Simulation summary

indium gallium zinc oxide (No. 160), F at the O position, ordered cell, site: O (nearest neighbors 1 Ga, 3 Zn), charge state: +1, defect conc.: 1e20 cm^-3, temperature: 300 K, relaxation-time approx., carrier scattering excluded; HSE06 (partly with r²SCAN force constants) + T-matrix and Boltzmann transport (remark: the same calculation in r2SCAN missed its lab check on dopants that give free carriers; the defect's scattering is probably a little low; the real, disordered material conducts heat much less well); phonon mean-free-path threshold below which 50% of heat conduction occurs: 180 nm